Ga₃Al₄P₇ (space group R3), neutral P vacancy (next to 2 Al and 2 Ga), periodic cell with 28 atoms by HSE06 => calculated largest eigenvalue gap in the neighborhood of the Fermi level 1.155 eV, calculated electronic gap between occupied and empty levels 0.482 eV, net spin magnetization integrated over the cell 1 μ_B, largest single-site spin moment (m_max) 0.140 μ_B
MgC2 (space group P42/mnm), Ir substituting for Mg, 1 in 16 by PBEsol => calculated largest eigenvalue gap in the neighborhood of the Fermi level 0.673 eV, calculated electronic gap between occupied and empty levels 0.673 eV